Computed values

bare (100) face of TiN, trimethylamine adsorbed, 1.16 nm² cell
functional: transition-state theory on optB88-vdW//r2SCAN+rVV10
remark: not checked against measurements
Arrhenius activation energy for molecular desorption (250 °C): 0.97 eV
log10[k_des,mol (s⁻¹)] at 150 °C: 5.3
log10[k_des,mol (s⁻¹)] at 250 °C: 7.5
log10[k_des,mol (s⁻¹)] at 350 °C: 9.0
log10[k_des,mol (s⁻¹)] at 450 °C: 10.1

amorphous multicomponent oxide with In, Ga and Zn cations in a mole ratio of 4:2:3, O atom (bonded to 3 In and 1 Ga at 1.84 to 2.56 Å), defect-free, quenched sample 2
functional: DFT (r2SCAN)
remark: such values missed their lab check; a learned potential made the glass
C_Q(¹⁷O): -3.80 MHz
quadrupolar asymmetry parameter ηQ: 0.47

cubic Si in Fd-3m, PKA on the Si sublattice, bonded to 4 Si, 144-atom cell at 0 K, kicked about 3° off [110], 37° from pointing at a bonded neighbour, on a line that passes 0.2 Å from the Si atom 3.8 Å ahead, one trajectory after a recoil of 14.3 eV
functional: r2SCAN molecular dynamics
remark: from the last frame, without relaxing
number of Si lattice sites left unoccupied: 1
final N_int + N_off-site + N_antisite: 1
number of replacement atoms (excluding antisites): 1
final PKA distance d_final from its starting site: 4.7 Å

calcium- and silicon-codoped wurtzite AlN, with 8.33% and 8.33% of cation sites occupied, respectively, (0001) film at -3% biaxial strain, one quasi-random Al40Ca4Si4N48 cell
functional: DFT (LDA)
remark: not checked against measurements
open-circuit longitudinal sound velocity along the c axis: 10.94 km/s

4H-SiC, oxygen–oxygen complex (O_C–O_C), 4H polytype, charge 0, on the C site with 4 Si at 1.88 to 1.90 Å, atom: Si with 1 O at 1.67 Å, 2 C at 1.87 to 1.89 Å and 1 Si at 2.33 Å, 1.6 Å from the defect
functional: r2SCAN ΔSCF
remark: such values missed their lab check; the frozen core may make Si's shifts 10 to 20% too large
Si 2p binding energy shift with respect to the corresponding site in the pristine bulk: -0.41 eV
Si 2p BE shift referenced to the mean over Si sites in the pristine host: -0.43 eV
initial-state term of ΔEB(Si 2p) (defective minus perfect crystal, same site): -0.21 eV
ΔEB(Si 2p) due to final-state effects (vs. the same site in the pristine host): -0.20 eV

cubic RuAl in Pm-3m, γ-line for a rigid shift of 1/2[1-11] on the (110) plane
functional: DFT (r2SCAN)
remark: not checked against measurements; this method probably overstates the magnetism
γus (normal relaxation only): 1125 mJ/m²
normalised shear displacement at the peak of the γ-line, out-of-plane relaxation only: 0.52
ideal shear strength (atoms relaxed only normal to the slip plane): 13.71 GPa
generalised stacking fault energy at complete slip, with relaxation restricted to the normal direction: 674 mJ/m²

N₂ adsorbed on NH-precovered Mo(110) with 12.5 NH per nm², 1.12 nm² cell
functional: rev-vdW-DF2
nearest surface Mo distance from adsorbate N: 2.06 Å
adsorbate N–N bond length: 1.13 Å

amorphous multicomponent oxide with In, Ga and Zn cations in a mole ratio of 2:1:2, O atom (bonded to 1 In, 1 Ga and 1 Zn; 3.44 Å from the defect) at an O vacancy holding one H (charge +1; as H on metal; the missing O was bonded to 2 In and 2 Zn; nearest metals In at 2.1 Å, In at 2.3 Å, Zn at 2.5 Å, Zn at 3.1 Å and In at 3.7 Å)
functional: LAK on r2SCAN geometries
remark: such values missed their lab check; a learned potential made the glass
C_Q(¹⁷O): 3.86 MHz

Li2PtGa in F-43m
functional: DFT (PBEsol)
remark: not checked against measurements
Fermi surface area (both spin channels included): 35.9 Å⁻²
average carrier speed at the Fermi level: 9.62 ×10⁵ m/s
electronic density of states at the Fermi energy, N(EF): 0.343 states/(eV atom)

hexagonal wurtzite AlN having Zn on 12.5% of its cation sites and compensating vacancies on 4.17% of its N sites, stress-free, one quasi-random Al42Zn6N46 cell
functional: hybrid DFT (HSE06)
remark: not checked against measurements
lattice parameter a: 3.135 Å
c-axis lattice parameter: 5.016 Å

substitutional Cl at the O site in amorphous HfO₂ between two Pt(111) electrodes, 2.1 Å from the electrode's outer plane at interface 1, at a site bonded to 2 Hf + 1 Pt, 9.9×10¹³ per cm²
functional: DFT (PBEsol)
remark: one site in one model; includes another atom's leaving its site
Bader charge transfer from defect to electrode, in electrons gained by the electrode: 0.39
Bader effective charge of the Cl atom (negative = electrons gained): -0.52 e

monoclinic HfO₂, substitutional cadmium impurity at the hafnium site (Cd_Hf), in its lowest form at each charge
functional: DD-r2SCAN
remark: not checked against measurements
relaxation volume in charge state -2 with the Fermi level at the valence band maximum: 9.2 Å^3
defect relaxation volume in charge state -2 at EF = E_CBM: 6.7 Å^3
linear strain dependence of the formation energy under in-plane biaxial tension on (001), defect charge -2, Fermi level pinned at the valence band edge: -194 meV/%
slope of defect formation energy vs. tensile strain, uniaxial stress along [100], charge -2, Fermi level at the valence band edge: -127 meV/%

Ca + Re system (two neutral atoms in free space), lowest electronic state found, spin-unrestricted
functional: scalar-relativistic r2SCAN
remark: spin-contaminated, so the true ground state's may differ
Nα − Nβ at R = 2.2 Å: 3
Nα − Nβ at R = 2.4 Å: 3

otherwise H-covered Ge(110), reaction SiH3CH3(g) → SiH2CH3* + H* (dissociative adsorption) at two bonded surface atoms (bare Ge and bare Ge), 1.36 nm² cell
functional: r2SCAN+rVV10
TS distance between the Si and Ge atoms that become bonded: 2.88 Å
TS distance between the H and Ge atoms that become bonded: 1.64 Å
transition-state interatomic distance of the Si–H bond broken in the reaction: 1.87 Å
lower bound on the imaginary frequency of the transition state: 279 cm^-1

F + Au system (two neutral atoms in free space), lowest electronic state found, head-on collision, by centre-of-mass energy
functional: scalar-relativistic PBE0
remark: not checked against measurements
minimum internuclear distance at a collision energy of 1 eV: 1.514 Å
minimum internuclear distance at a collision energy of 3 eV: 1.454 Å
minimum internuclear distance at a collision energy of 10 eV: 1.328 Å
minimum internuclear distance at a collision energy of 30 eV: 1.161 Å
minimum internuclear distance at a collision energy of 100 eV: 0.936 Å
minimum internuclear distance at a collision energy of 300 eV: 0.720 Å

H atom transfer from adsorbed C₂H₂ to the Al-terminated θ-CuAl₂(001) surface, leaving CHC*
functional: rev-vdW-DF2
remark: not checked against measurements; the surface itself rearranges
reaction energy at infinite separation of the adsorbed species: 0.88 eV

gaseous GeOI2, name: diiodooxogermanium
functional: ωB97M-V//ωB97X-D3(BJ)
contribution of iodine 5p atomic orbitals to the molecular orbital holding the excess electron in the relaxed anion: 38 %
contribution of germanium 4s atomic orbitals to the molecular orbital holding the excess electron in the relaxed anion: 22 %
contribution of oxygen 2p atomic orbitals to the molecular orbital holding the excess electron in the relaxed anion: 20 %
contribution of germanium 4p atomic orbitals to the molecular orbital holding the excess electron in the relaxed anion: 16 %
proportion of the added electron's orbital lying outside the occupied shells of the free atoms at the optimized anion geometry: 4 %
excess-electron orbital RMS radius (optimised anion): 2.4 Å

Hf₀.₅Zr₀.₅O₂ (polar orthorhombic Pca2₁) doped with Ba on 3.12% of the cation sublattice and charge-balanced by vacancies on 1.56% of O sites, (111) film at +3% biaxial strain, one quasi-random Zr16Hf15BaO63 cell, single domain, axis 1 the long one and 3 along the polarization as counted from fluorite
functional: DFT (r2SCAN)
remark: not checked against measurements
elastic stiffness coefficient c11 (Voigt notation): 76 GPa
elastic stiffness coefficient c22 (Voigt notation): 307 GPa
elastic stiffness coefficient c33 (Voigt notation): 305 GPa
elastic stiffness coefficient c23 (Voigt notation): 68 GPa
elastic stiffness coefficient c13 (Voigt notation): -22 GPa
elastic stiffness coefficient c12 (Voigt notation): 6 GPa

a-Si₃N₄ slab terminated by NH₂ (4.3 nm⁻²) and NH (4.3 nm⁻²), reaction Mo(CO)6 → Mo(CO)5* + CO at a full inhibitor layer of trichloro(propyl)silane (bound by Si(nPr)Cl3 + H* → SiC3H7Cl2* + HCl; 2.6 per nm²), 1.16 nm² cell, gas at 10 Pa
functional: transition-state theory on rev-vdW-DF2//r2SCAN+rVV10
remark: not checked against measurements; its edge-sharing tetrahedra may be unusually reactive; one patch of a glass that a learned potential made; the slab has a lower form; with estimated vibrations
log10 of the site-normalized net reaction rate in s⁻¹ at 150 °C, with competing channels neglected: -25.0
log10 of the site-normalized net reaction rate in s⁻¹ at 250 °C, with competing channels neglected: -20.3
log10 of the site-normalized net reaction rate in s⁻¹ at 350 °C, with competing channels neglected: -17.0

wurtzite AlN in which Hf replaces 2.08% of the cations and C replaces 2.08% of the anions, stress-free, one quasi-random Al47HfCN47 cell
functional: DFT (r2SCAN)
remark: the same calculation in r2SCAN+rVV10 missed its lab check
kt²: 8.0 %

amorphous SiO₂ with a surface OH density of 4.1 nm⁻², etch step (*O)3SiF + PF5(g) → (*O)2SiF2 + *OPF4 (PF5 breaking the Si-O back bond), at the Si that starts bonded to F at 1.56, O at 1.61, O at 1.62 and O at 1.63 Å, whose 1.61 Å bond breaks, 1.45 nm² cell
functional: transition-state theory on r2SCAN+rVV10
remark: this method missed its lab check on barriers; one patch of a glass that a learned potential made; one site of one small amorphous model; the surface is metastable, as it has a lower form
base-10 logarithm of the reaction rate in s⁻¹ per unoccupied site, starting from the gaseous reactant at 1 Torr and 250 °C: -5.8
base-10 logarithm of the reaction rate in s⁻¹ per unoccupied site, starting from the gaseous reactant at 1 Torr and 600 °C: -3.5
log10 of the forward rate constant (s⁻¹) at 25 °C, starting from the adsorbed reactant: -9.9
log10 of the forward rate constant (s⁻¹) at 250 °C, starting from the adsorbed reactant: -1.2
log10 of the forward rate constant (s⁻¹) at 600 °C, starting from the adsorbed reactant: 3.4

reaction Ru(tmm)(CO)3* → Ru(CO)3* + tmm* on Ru(0001) precovered with 5.0 O per nm², 1.59 nm² cell, tmm: trimethylenemethane
functional: RPBE//rev-vdW-DF2
remark: DFT didn't follow the whole path; the clean surface's value is doubtful; it binds differently on the clean surface
ΔΔE_TS (covered − clean, each vs. gas phase): 1.12 eV

amorphous HfO2 on amorphous In3GaZn2O8, Hf atom (bonded to 6 O at 1.97 to 2.24 Å; 2.5 Å from the defect's centre; 0.6 Å into the amorphous HfO2 from the interface) at an O vacancy (charge +2; 1.6 Å into the amorphous In3GaZn2O8 from the interface) in a stack
functional: HSE06 ΔSCF
remark: atoms' shifts narrowly missed their lab check; one small model of the interface; includes a wider rearrangement of the stack; the frozen core made Hf's shifts 21% too large in test molecules
ΔBE(Hf 4f) vs. the interior mean of defect-free amorphous HfO₂: 0.66 eV

Si-substituted Pca2₁ Hf₀.₅Zr₀.₅O₂, 6.25% of cation sites, clamped to the polar phase's (001) plane at -2% biaxial strain, in its own lowest orientation, one quasi-random Hf15Zr15Si2O64 cell
functional: r2SCAN+rVV10
crystal volume per cation-sublattice site: 32.53 Å^3
in-plane film stress, averaged over the two in-plane directions (tensile > 0): -7.2 GPa

perovskite CaTiO3 with 2 La for Ca and 2 Sc for Ti in 8 formula units, one quasi-random cell, stress-free, space group P1, pseudocubic axes a ≤ b ≤ c, single domain at 0 K and fixed strain
functional: DFT (LDA)
remark: the same calculation in r2SCAN+rVV10 missed its lab check; the perovskite cell's tilts and polarity may come from its cation order; functionals disagree on how polar it is; the cell is polar, so this may be a frozen ferroelectric's response; r2SCAN+rVV10 overestimates undoped CaTiO3's permittivity
relative permittivity εr in the a direction from the D–E chord between ±1 MV/cm: 151
a-axis polarisation induced by a field of 1 MV/cm in the less polarisable sense: 12.45 μC/cm2
capacitive energy density at an a-axis electric field of 1 MV/cm with the stiffer polarity: 4.31 J/cm³
dielectric polarisation induced along a by a 1 MV cm⁻¹ field in the higher-permittivity sense: 14.04 μC/cm2
dielectric energy density under 1 MV/cm applied in the more polarizable sense along a: 4.39 J/cm³

InGaZnO₄ in a low-density amorphous state at 5.24 g/cm³, Ga atom (bonded to 4 O; 3.41 Å from the defect) at an O vacancy holding two H (charge 0; as two H on metals; the missing O was bonded to 2 In and 2 Zn; nearest metals In at 1.9 Å, In at 2.2 Å, Zn at 2.3 Å, Zn at 2.3 Å and Ga at 3.4 Å)
functional: LAK on r2SCAN geometries
remark: such values missed their lab check; a learned potential made the glass
⁷¹Ga quadrupole coupling C_Q (eQV_zz/h): 24.0 MHz

ionizing collision of an electron with a free BH₃(CO) molecule producing BH₂(CO) + H⁺ + 2e
functional: r2SCAN-D4//ωB97X-D3(BJ)
remark: not checked against measurements
thermochemical threshold at 0 K: 16.77 eV

clean rutile TiO₂(110) surface, surface Ti atom (bonded to 5 O, and to N of the adsorbate; 1.1 Å below the adsorbate-free surface's top heavy atom) beside the adsorbed product of the step Hf(NMe2)4 → Hf(NMe2)3* + NMe2*, coverage 0.87 per nm²
functional: PBEsol ΔSCF on r2SCAN+rVV10 geometries
remark: its lab check passed, but had no case like this; the product may have lower forms; less sure, as electrons probably drifted into a level that the hole pulls down; less sure for a transition metal in a compound
Ti 2p3/2 relative binding energy (substrate line set to zero): 0.07 eV

amorphous multicomponent oxide with In, Ga and Zn cations in a mole ratio of 1:1:2, O atom (of those within 4 Å) whose 1s level changes most at interstitial H (charge -1)
functional: HSE06 ΔSCF on r2SCAN geometries
remark: not checked against measurements; a learned potential made the glass; some sites include a lasting rearrangement of the glass; most sites probably have a lower form
1σ scatter in ΔEB(O 1s) over 21 sites: 0.34 eV

polar orthorhombic (Pca21) Hf0.5Zr0.5O2 with Gd on 6.25% of the cation sites and compensating vacancies on 1.56% of the O sites, (111) film at -2% biaxial strain, one quasi-random Hf15Zr15Gd2O63 cell, single domain, axis 1 the long one and 3 along the polarization as counted from fluorite
functional: DFT (LDA)
remark: not checked against measurements
d33,eff of a clamped film along the film normal: -3.39 pm/V

beta-Ga2O3 in C2/m, Sr on Ga's site, charge -1, on the Ga site with 6 O at 1.94 to 2.07 Å
functional: DFT (r2SCAN)
3-atom average of the O net atomic charge (Bader) at 2.3 Å from the defect center: -1.33 e
3-atom average of the O net atomic charge (Bader) at 2.4 Å from the defect center: -1.32 e
Bader partial charge q on one oxygen atom lying 3.0 Å from the defect center: -1.30 e
2-atom average of the Ga net atomic charge (Bader) at 3.1 Å from the defect center: 1.99 e
2-atom average of the Ga net atomic charge (Bader) at 3.2 Å from the defect center: 1.89 e
Bader charge on a single Ga atom at 3.3 Å from the defect centre, the lower of 2 distinct values there: 1.89 e

2D In₂Se₃ (monolayer, structure type α-In₂Se₃), at -2% biaxial strain, uniform polarization reversal at fixed lattice
functional: HSE06 on r2SCAN+rVV10 geometries
remark: not checked against measurements; rough at this method's coarser settings; not at this method's own saddle
switching barrier: 38.37 meV per 5-atom cell